non-crystalline HfO$_{2}$ carrying 6.7 fluorine atoms per nm² of surface, surface Hf atom (bonded to 5 O and F, and to F of the adsorbate; 3.3 Å below the adsorbate-free surface's top heavy atom) beside intact adsorbed SiF4, areal coverage of 0.84 per square nanometer | r2SCAN ΔSCF on r2SCAN+rVV10 geometries (remark: its lab check passed, but had no case like this; one small patch, and a learned potential made the glass; the surface is metastable, as it has a lower form; its calibration, in a metal, may not carry over; a bond of the surface opens; less sure for a transition metal in a compound) | Hf 4f7/2 BE (vs. E$_{vac}$ of the adsorbate-free surface, one-point calibration to experiment) 22.53 eV